Computed values

We ran vdW-DF-C09 on the (010) HfFe2Si2 surface in No. 57 (3.5 Å film) and found that its magnetic moment is 0.17 μB/atom.
When a two-dimensional structure of NiS6F2 in No. 12 (1 layer) is calculated with rVV10 (remark: not the ground state), the magnetic moment is 0.22 μB/atom.
We ran optPBE-vdW on a (101)-cut slab of Fe8N (about 8 Å thick, with Al for the outermost Fe) and found that its magnetic moment is 1.68 μB/atom.
When Fe3MgO4 in No. 221 is calculated with PBEsol, the magnetic moment is 1.50 μB/atom.
When the (11-20) surface of PdNiCu2 in R-3m (3.9 Å film) is calculated with AM05, the magnetic moment is 0.14 μB/atom.
When the (100) MnPrGe surface in No. 129 (4.0 Å film) is calculated with PBEsol, the magnetic moment is 1.83 μB/atom.
We ran PBEsol on EuAg2Si2 in Fmmm and found that its magnetic moment is 1.35 μB/atom.
We ran PBEsol on Pt4NiGa in Cmmm and found that its magnetic moment is 0.10 μB/atom.
When the (110) AlMn2Mo surface in No. 225 (4.1 Å film) is calculated with PBEsol+SOC (remark: doubtful), the magnetic moment is 1.30 μB/atom.
We ran r2SCAN on a (110) film of LaPt (about 13 Å thick, with Gd for the outermost La) and found that its magnetic moment is 1.22 μB/atom.
When the (100) Co5V surface in No. 65 (8.7 Å film) is calculated with r2SCAN (remark: doubtful), the magnetic moment is 1.04 μB/atom.
We ran TM on a (100)-cut slab of PtCo2Mo (about 7 Å thick) and found that its magnetic moment is 0.56 μB/atom.
When the (100) Ga5Mn2 surface in No. 127 (13.0 Å film) is calculated with PBEsol, the magnetic moment is 0.65 μB/atom.
When the (101) CoFe4Si surface in No. 123 (10.6 Å film) is calculated with HISS, the magnetic moment is 2.17 μB/atom.
We ran LDA on a sheet of NbMoS3Se in Cm (1 layer) and found that its magnetic moment is 0.00 μB/atom.
When the (100) CoCu2Sr2O2S2 surface in No. 139 (7.6 Å film) is calculated with HSE06, the magnetic moment is 0.33 μB/atom.